Simulation summary

gaseous SnMe3I, name: iodotrimethyltin by ωB97M-V//ωB97X-D3(BJ) (remark: not checked against measurements; probably a little low, as the bonds to iodine come out too short) -> anion vertical detachment energy 1.94 eV
gaseous IrCp(py), name: (cyclopentadienyl)(pyridine)iridium by B2GP-PLYP-D3(BJ)//ωB97X-D3(BJ) (remark: not checked against measurements; the ion is at best metastable) -> anion vertical detachment energy (the anion is rearranged) 1.32 eV
gaseous GaMe3(PH3), name: trimethyl(phosphine)gallium by B2GP-PLYP-D3(BJ)//ωB97X-D3(BJ) (remark: not checked against measurements; the ion is at best metastable) -> anion vertical detachment energy 0.86 eV
gaseous TaS, name: tantalum monosulfide by B2GP-PLYP-D3(BJ)//ωB97X-D3(BJ) (remark: not checked against measurements; includes a large, rough spin-orbit shift) -> anion vertical detachment energy 1.07 eV
gaseous ZrF2(NMe2)2, name: bis(dimethylamido)difluorozirconium by B2GP-PLYP-D3(BJ)//ωB97X-D3(BJ) (remark: not checked against measurements; the ion is at best metastable) -> anion vertical detachment energy 1.09 eV
gaseous AlCl3(thf), name: trichloro(tetrahydrofuran)aluminium by PBE0-D3(BJ)//ωB97X-D3(BJ) (remark: not checked against measurements; the ion is at best metastable) -> anion vertical detachment energy (the anion is in loosely held pieces) 2.92 eV
gaseous OsCp, name: (cyclopentadienyl)osmium by CCSD(T)//ωB97X-D3(BJ) (remark: not checked against measurements; a ground state's spin is unsure) -> anion vertical detachment energy 0.73 eV
gaseous SnH3I, name: trihydridoiodotin by PBE0-D3(BJ)//ωB97X-D3(BJ) (remark: not checked against measurements; probably a little low, as the bonds to iodine come out too short) -> anion vertical detachment energy 2.13 eV
gaseous IrCp(SMe2), name: (cyclopentadienyl)(dimethyl sulfide)iridium by PBE0-D3(BJ)//ωB97X-D3(BJ) (remark: not checked against measurements) -> anion vertical detachment energy 0.82 eV
gaseous C4H2, name: butadiyne by CCSD(T)//ωB97X-D3(BJ) (remark: not checked against measurements; the ion is at best metastable) -> anion vertical detachment energy 0.49 eV
gaseous Ni(N2), name: (dinitrogen)nickel by ωB97M-V//ωB97X-D3(BJ) (remark: not checked against measurements; an electronic state is unsure) -> anion vertical detachment energy (the anion is in loosely held pieces) 0.92 eV
gaseous MoOCl(NEtMe), name: chloro(ethylmethylamido)oxomolybdenum by B2GP-PLYP-D3(BJ)//ωB97X-D3(BJ) (remark: not checked against measurements) -> anion vertical detachment energy 1.31 eV
gaseous CoCp2, name: bis(cyclopentadienyl)cobalt by PBE0-D3(BJ)//ωB97X-D3(BJ) (remark: not checked against measurements) -> anion vertical detachment energy 0.82 eV
gaseous As(NMe2), name: (dimethylamido)arsenic by ωB97M-V//ωB97X-D3(BJ) (remark: not checked against measurements) -> anion vertical detachment energy 0.88 eV
gaseous S(OMe)2, name: dimethoxosulfur by CCSD(T)//ωB97X-D3(BJ) (remark: not checked against measurements; spin-contaminated) -> anion vertical detachment energy 2.39 eV
gaseous c-C5F10, name: decafluorocyclopentane by PBE0-D3(BJ)//ωB97X-D3(BJ) (remark: not checked against measurements) -> anion vertical detachment energy 1.90 eV
gaseous Ti(NEtMe), name: (ethylmethylamido)titanium by r2SCAN-D4//ωB97X-D3(BJ) (remark: not checked against measurements) -> anion vertical detachment energy 0.52 eV
gaseous Rh(EtCp)(CO), name: carbonyl(ethylcyclopentadienyl)rhodium by PBE0-D3(BJ)//ωB97X-D3(BJ) (remark: not checked against measurements; lacks the spin-orbit correction) -> anion vertical detachment energy 1.77 eV
gaseous TiClI, name: chloroiodotitanium by r2SCAN-D4//ωB97X-D3(BJ) (remark: not checked against measurements; a ground state's spin is unsure; probably a little low, as the bonds to iodine come out too short) -> anion vertical detachment energy 1.76 eV
gaseous SnOBr2, name: dibromooxotin by ωB97M-V//ωB97X-D3(BJ) (remark: not checked against measurements; spin-contaminated) -> anion vertical detachment energy 4.04 eV
gaseous tBu-dad, name: 1,4-di-tert-butyl-1,4-diazabutadiene by r2SCAN-D4//ωB97X-D3(BJ) (remark: not checked against measurements) -> anion vertical detachment energy 0.74 eV
gaseous Mo(MeCp)(NO), name: (methylcyclopentadienyl)(nitrosyl)molybdenum by PBE0-D3(BJ)//ωB97X-D3(BJ) (remark: not checked against measurements) -> anion vertical detachment energy 1.49 eV
gaseous FeO(OH), name: hydroxooxoiron by ωB97M-V//ωB97X-D3(BJ) (remark: not checked against measurements) -> anion vertical detachment energy 2.36 eV
gaseous PdCp(OH), name: (cyclopentadienyl)(hydroxo)palladium by ωB97M-V//ωB97X-D3(BJ) (remark: not checked against measurements) -> anion vertical detachment energy 2.45 eV